DFT results

1. As-substituted ZnSe (F-43m, 1.56% As occupancy on the Se site, 3.4×10²⁰ cm⁻³), neutral dopants arranged periodically, fixed undoped r2SCAN cell, without spin-orbit interaction: LAK on r²SCAN geometries (remark: not checked against measurements; its carriers are neither clearly free nor bound) shift of the conduction band minimum on doping, referenced to the host atomic cores 0.035 eV, Bloch character retained by the conduction band edge 99 %, As contribution to the conduction band minimum 0.6 %, difference in conduction band edge energy between spin channels (minority minus majority) 0.003 eV
2. 2H-MoS2 (P63/mmc) with Ru on 4.17% of the Mo sites (7.7×10²⁰ cm⁻³), bulk layered crystal, periodic array of neutral dopants, at the undoped r2SCAN+rVV10 lattice, site symmetry mm2, no spin-orbit coupling: LAK on r²SCAN+rVV10 geometries (remark: not checked against measurements; another form is close in energy, and other methods may prefer it) shift of the conduction band minimum on doping, referenced to the host atomic cores -0.007 eV, Bloch character retained by the conduction band edge 77 %, Ru contribution to the conduction band minimum 2.3 %
3. SiGe (F-43m) with Mg on 3.12% of the Ge sites (7.3×10²⁰ cm⁻³), ordered alloy, periodic array of neutral dopants, at the undoped r2SCAN lattice, no spin-orbit coupling: HSE06 on r²SCAN geometries (remark: not checked against measurements; its carriers are neither clearly free nor bound) shift of the conduction band minimum on doping, referenced to the host atomic cores 0.062 eV, Bloch character retained by the conduction band edge 97 %, Mg contribution to the conduction band minimum 0.4 %
4. heavily iodine-doped β-Ga2O3 (C2/m) with dopants occupying 5.56% of the oxygen sites (3.2×10²¹ atoms/cm³), periodic neutral doping, site next to 3 Ga atoms (1 tetrahedral), host r2SCAN lattice, without spin-orbit coupling: LAK on r²SCAN geometries (remark: not checked against measurements) shift of the conduction band minimum on doping, referenced to the host atomic cores 0.050 eV, Bloch character retained by the conduction band edge 84 %, I contribution to the conduction band minimum 2.3 %
5. BAs (F-43m) at 6.25% Cd occupancy of the B site (2.3×10²¹ Cd atoms per cm³), neutral dopants arranged periodically, fixed undoped r2SCAN cell, without spin-orbit interaction: LAK on r²SCAN geometries (remark: not checked against measurements; its carriers are neither clearly free nor bound) shift of the conduction band minimum on doping, referenced to the host atomic cores 0.157 eV, Bloch character retained by the conduction band edge 90 %, Cd contribution to the conduction band minimum 4.3 %
6. 2H-WS2 (P63/mmc) with a substitutional Sn_W density of 7.7×10²⁰ cm⁻³ (4.17% of the W sublattice), layered crystal in bulk form, neutral dopant superlattice, r2SCAN+rVV10 cell parameters of the undoped host, SOC excluded: r²SCAN on r²SCAN+rVV10 geometries (remark: not checked against measurements; its carriers are neither clearly free nor bound) shift of the conduction band minimum on doping, referenced to the host atomic cores 0.031 eV, Bloch character retained by the conduction band edge 90 %, Sn contribution to the conduction band minimum 2.3 %
7. BP (F-43m) at 6.25% O occupancy of the P site (2.7×10²¹ O atoms per cm³), periodic doping, neutral charge state, lattice vectors held at pristine r2SCAN values, 3m symmetry at the dopant, SOC off: TASK on r²SCAN geometries (remark: not checked against measurements) shift of the conduction band minimum on doping, referenced to the host atomic cores 0.084 eV, Bloch character retained by the conduction band edge 67 %, O contribution to the conduction band minimum 3.4 %, difference in conduction band edge energy between spin channels (minority minus majority) -0.320 eV
8. GaN (space group P63mc) doped with 2.7×10²¹ cm⁻³ Hg (6.25% of the Ga sublattice), neutral dopants arranged periodically, fixed undoped r2SCAN cell, without spin-orbit interaction: TASK on r²SCAN geometries (remark: not checked against measurements) shift of the conduction band minimum on doping, referenced to the host atomic cores -0.145 eV, Bloch character retained by the conduction band edge 96 %, Hg contribution to the conduction band minimum 6.5 %, difference in conduction band edge energy between spin channels (minority minus majority) 0.074 eV